First-principles data

Q: What does r2SCAN+U+rVV10 give for Mn₂SnSiO₆ in P1̄?
A: The total magnetic moment per atom is 0.00 Bohr magnetons per atom.

Q: What does r2SCAN+rVV10 give for BiIrO3 in C2/c (no spin)?
A: The heat of formation is -1.02 eV/atom.

Task: estimate the r²SCAN result for a (202̄1) slab of La₃Cu₂In₃ in P6̄2m.
Answer: surface energy 0.88 J/m^2

Task: estimate the r²SCAN result for Al2Ge3N4 in P21.
Answer: heat of formation -0.72 eV/atom

Task: estimate the r²SCAN result for Cd₇Cr₂₂S₄₀ in C2.
Answer: theoretical density 4.05 g/cm³, energy relative to competing phases 30 meV atom⁻¹ and cohesive energy 3.93 eV/atom

Q: What does r2SCAN+rVV10 give for RuIr₂O₇ in P1̄?
A: The theoretical density is 9.47 g/cm³, the energy relative to competing phases is 30 meV atom⁻¹, the cohesive energy is 5.13 eV/atom and the Fermi-level density of states is 0.40 per eV per atom.

Task: estimate the r²SCAN result for InHf₃N₅ in C2/m.
Answer: heat of formation -1.31 eV/atom

Q: What does r²SCAN give for Nb₅V₂N₈ in Cmcm?
A: The V/N is 10.5 Å³/atom.